DFT results

| Compound | Space group | Functional | Remark | Result |
|---|---|---|---|---|
| YAs3O9 | Cc, no. 9 | r²SCAN | signs depend on the cell's orientation | piezoelectric tensor component e11 -0.08 C/m2; piezoelectric tensor component e12 -0.18 C/m2; piezoelectric tensor component e13 -0.12 C/m2; piezoelectric tensor component e15 0.00 C/m2; piezoelectric tensor component e24 0.25 C/m2; piezoelectric tensor component e26 0.09 C/m2 |
| In3AsSe3 | Pmn21 | r²SCAN+rVV10 and r²SCAN | signs depend on the cell's orientation | piezoelectric tensor component e15 0.09 C/m2; piezoelectric tensor component e24 0.29 C/m2; piezoelectric tensor component e31 -0.05 C/m2; piezoelectric tensor component e32 0.14 C/m2; piezoelectric tensor component e33 0.03 C/m2 |
| K3MnCrO8 | R3m, no. 160 | r²SCAN | signs depend on the cell's orientation | piezoelectric tensor component e15 -0.04 C/m2; piezoelectric tensor component e22 0.03 C/m2; piezoelectric tensor component e31 0.05 C/m2; piezoelectric tensor component e33 0.10 C/m2 |
| MgCdGe2P4 | I-4, no. 82 | r²SCAN | signs depend on the cell's orientation | piezoelectric tensor component e14 0.11 C/m2; piezoelectric tensor component e15 0.04 C/m2; piezoelectric tensor component e31 0.06 C/m2; piezoelectric tensor component e36 0.07 C/m2 |
| GaAlS3 | Cmc21, no. 36 | r²SCAN+rVV10 and r²SCAN | signs depend on the cell's orientation | piezoelectric tensor component e15 -0.28 C/m2; piezoelectric tensor component e24 -0.08 C/m2; piezoelectric tensor component e31 -0.19 C/m2; piezoelectric tensor component e32 -0.05 C/m2; piezoelectric tensor component e33 0.07 C/m2 |
| Ge4SiS6 | Cc | r²SCAN+rVV10 and r²SCAN | signs depend on the cell's orientation | piezoelectric tensor component e11 -0.31 C/m2; piezoelectric tensor component e12 -0.07 C/m2; piezoelectric tensor component e13 0.14 C/m2; piezoelectric tensor component e15 -0.05 C/m2; piezoelectric tensor component e24 0.12 C/m2; piezoelectric tensor component e26 -0.06 C/m2 |
| Nd3CuSiS7 | P63 | r²SCAN | signs depend on the cell's orientation | piezoelectric tensor component e14 -0.07 C/m2; piezoelectric tensor component e15 -0.24 C/m2; piezoelectric tensor component e31 -0.40 C/m2; piezoelectric tensor component e33 0.69 C/m2 |
| SbAsP2 | Cm, no. 8 | r²SCAN+rVV10 and r²SCAN | signs depend on the cell's orientation | piezoelectric tensor component e11 0.29 C/m2; piezoelectric tensor component e12 -0.20 C/m2; piezoelectric tensor component e13 0.01 C/m2; piezoelectric tensor component e15 0.30 C/m2; piezoelectric tensor component e24 -0.21 C/m2; piezoelectric tensor component e26 0.05 C/m2 |
| CaFe4(PO4)4 | P1, no. 1 | r²SCAN+U and HSE06 | signs depend on the cell's orientation | piezoelectric tensor component e31 -0.06 C/m2; piezoelectric tensor component e32 -0.06 C/m2; piezoelectric tensor component e33 -0.10 C/m2; piezoelectric tensor component e34 0.05 C/m2; piezoelectric tensor component e35 0.02 C/m2; piezoelectric tensor component e36 -0.06 C/m2 |
| SrAl2O4 | C2, no. 5 | r²SCAN | signs depend on the cell's orientation | piezoelectric tensor component e14 -0.01 C/m2; piezoelectric tensor component e16 -0.60 C/m2; piezoelectric tensor component e21 -0.28 C/m2; piezoelectric tensor component e22 -0.94 C/m2; piezoelectric tensor component e23 -0.01 C/m2; piezoelectric tensor component e25 -0.12 C/m2 |
| ordered Mg0.2Zn0.8S | P3m1, no. 156 | r²SCAN | signs depend on the cell's orientation | piezoelectric tensor component e15 0.16 C/m2; piezoelectric tensor component e22 0.05 C/m2; piezoelectric tensor component e31 0.16 C/m2; piezoelectric tensor component e33 -0.24 C/m2 |
| KNiIO6 | P312, no. 149 | r²SCAN | signs depend on the cell's orientation | piezoelectric tensor component e14 -0.04 C/m2; piezoelectric tensor component e22 -0.25 C/m2 |
| ordered CuTe0.5S1.5 | Cc, no. 9 | r²SCAN | signs depend on the cell's orientation | piezoelectric tensor component e11 -0.01 C/m2; piezoelectric tensor component e12 0.01 C/m2; piezoelectric tensor component e13 -0.15 C/m2; piezoelectric tensor component e15 0.12 C/m2; piezoelectric tensor component e24 0.12 C/m2; piezoelectric tensor component e26 0.03 C/m2 |
| ZrVSi2O7 | C2, no. 5 | r²SCAN+U and HSE06 | signs depend on the cell's orientation | piezoelectric tensor component e14 -0.24 C/m2; piezoelectric tensor component e16 -0.07 C/m2; piezoelectric tensor component e21 0.34 C/m2; piezoelectric tensor component e22 0.18 C/m2; piezoelectric tensor component e23 0.32 C/m2; piezoelectric tensor component e25 -0.18 C/m2 |
| BaTiSi3O9 | P-6c2, no. 188 | r²SCAN | signs depend on the cell's orientation | piezoelectric tensor component e22 0.01 C/m2 |
| beta-AgI | P63mc, no. 186 | r²SCAN+rVV10 and r²SCAN | signs depend on the cell's orientation | piezoelectric tensor component e15 -0.13 C/m2; piezoelectric tensor component e31 -0.15 C/m2; piezoelectric tensor component e33 0.27 C/m2 |
| SrTiGe2O7 | C2, no. 5 | r²SCAN | signs depend on the cell's orientation | piezoelectric tensor component e14 0.51 C/m2; piezoelectric tensor component e16 0.37 C/m2; piezoelectric tensor component e21 -0.32 C/m2; piezoelectric tensor component e22 -0.80 C/m2; piezoelectric tensor component e23 -0.89 C/m2; piezoelectric tensor component e25 -0.12 C/m2 |
| TiGeSe4 | Cmc21, no. 36 | r²SCAN+rVV10 and r²SCAN | signs depend on the cell's orientation | piezoelectric tensor component e15 0.12 C/m2; piezoelectric tensor component e24 0.14 C/m2; piezoelectric tensor component e31 0.00 C/m2; piezoelectric tensor component e32 0.09 C/m2; piezoelectric tensor component e33 0.08 C/m2 |
| AgAlP2S6 | C2, no. 5 | r²SCAN+rVV10 and r²SCAN | signs depend on the cell's orientation | piezoelectric tensor component e14 -0.01 C/m2; piezoelectric tensor component e16 0.04 C/m2; piezoelectric tensor component e21 0.03 C/m2; piezoelectric tensor component e22 -0.04 C/m2; piezoelectric tensor component e23 0.00 C/m2; piezoelectric tensor component e25 0.00 C/m2 |
| InPSe2S2 | C2, no. 5 | r²SCAN+rVV10 and r²SCAN | signs depend on the cell's orientation | piezoelectric tensor component e14 -0.02 C/m2; piezoelectric tensor component e16 -0.09 C/m2; piezoelectric tensor component e21 0.14 C/m2; piezoelectric tensor component e22 -0.08 C/m2; piezoelectric tensor component e23 -0.22 C/m2; piezoelectric tensor component e25 -0.19 C/m2 |
| Cu2InGaTe2Se2 | C2, no. 5 | r²SCAN+rVV10 and r²SCAN | signs depend on the cell's orientation | piezoelectric tensor component e14 -0.03 C/m2; piezoelectric tensor component e16 0.01 C/m2; piezoelectric tensor component e21 0.00 C/m2; piezoelectric tensor component e22 0.01 C/m2; piezoelectric tensor component e23 -0.03 C/m2; piezoelectric tensor component e25 -0.01 C/m2 |
| CaLaNS | R3m, no. 160 | r²SCAN | signs depend on the cell's orientation | piezoelectric tensor component e15 -1.01 C/m2; piezoelectric tensor component e22 0.69 C/m2; piezoelectric tensor component e31 -0.47 C/m2; piezoelectric tensor component e33 -0.23 C/m2 |
| BaB4O7 | Pmn21, no. 31 | r²SCAN | signs depend on the cell's orientation | piezoelectric tensor component e15 -0.19 C/m2; piezoelectric tensor component e24 -0.09 C/m2; piezoelectric tensor component e31 -0.43 C/m2; piezoelectric tensor component e32 -0.72 C/m2; piezoelectric tensor component e33 0.41 C/m2 |
| Cd2ZnTe3 | Cc, no. 9 | r²SCAN+rVV10 and r²SCAN | signs depend on the cell's orientation | piezoelectric tensor component e11 -0.05 C/m2; piezoelectric tensor component e12 0.05 C/m2; piezoelectric tensor component e13 0.01 C/m2; piezoelectric tensor component e15 -0.03 C/m2; piezoelectric tensor component e24 -0.04 C/m2; piezoelectric tensor component e26 0.05 C/m2 |